Calculated properties

- C, Si substituting for C in a sheet, under +3.2% of biaxial strain in its plane, 1 in 32: DFT-LDA CBM depth below vacuum 4.5 eV
- BiSb3Se3Te3 (Cm), 2D sheet, 2L: DFT-LDA (remark: doubtful) CBM depth below vacuum 4.9 eV